DFT-PBEsol gives Ni6Cu4AlGa (C2/m) a volume per atom of 11.1 A^3/atom.
DFT-PBEsol gives Ga3AlP2As2 (Pm) a volume per atom of 21.4 A^3/atom.
r2SCAN+rVV10 predicts that B2 CoAl (Pm-3m, No. 221) has a volume per atom of 11.2 A^3/atom.
PET-OMAD-S (machine-learned potential) predicts that Hf8Al3GaS2 (P1) (remark: doubtful: it relaxed to a cell whose proportions differ from the given one's by over 8%) has a volume per atom of 18.7 A^3/atom.
PET-MAD-S 1.6 (machine-learned potential) gives monoclinic Pb<sub>2</sub>HgSnTeSe<sub>3</sub> (Pm, No. 6) a volume per atom of 29.3 A^3/atom.
DFT-PBEsol gives GaGe3C3N (Pm) a volume per atom of 11.8 A^3/atom.
DFT-r2SCAN gives tetragonal MoWRh<sub>6</sub>Al<sub>4</sub> (I4/mmm, No. 139) a volume per atom of 13.6 A^3/atom.
rev-vdW-DF2 predicts that trigonal ZrSnMoSe<sub>6</sub> (P-31c, No. 163) has a volume per atom of 24.2 A^3/atom.
DFT-r2SCAN predicts that tetragonal VW<sub>2</sub>Cr<sub>3</sub> (P4/mmm, No. 123) has a volume per atom of 13.2 A^3/atom.
HSEsol gives rhombohedral Au<sub>6</sub>InBi<sub>5</sub> (R32, No. 155) a volume per atom of 24.3 A^3/atom.
DFT-HSE06 gives orthorhombic GaAl<sub>4</sub>P<sub>4</sub>As (Imm2, No. 44) a volume per atom of 20.9 A^3/atom.
DFT-r2SCAN gives monoclinic MgZn<sub>2</sub>P<sub>2</sub> (C2/m, No. 12) a volume per atom of 17.2 A^3/atom.
PET-OMAD-S (machine-learned potential) gives monoclinic Be<sub>2</sub>Zn<sub>5</sub>Hg<sub>3</sub>Te<sub>10</sub> (Pm, No. 6) a volume per atom of 28.7 A^3/atom.
PET-OMAD-S (machine-learned potential) gives tetragonal Ca<sub>2</sub>Ir<sub>2</sub>In (P4/mbm, No. 127) a volume per atom of 21.4 A^3/atom.
DFT-r2SCAN predicts that tetragonal Heusler MnRh<sub>2</sub>Sb has a volume per atom of 15.3 A^3/atom.
DFT-r2SCAN gives trigonal Li<sub>14</sub>Cu<sub>2</sub>O<sub>9</sub> (P-3, No. 147) a volume per atom of 8.9 A^3/atom.